DFT results

Si: silicon with 2 C and 1 F added, structure 8f9d64; PBEsol; energy from the start -4.01 eV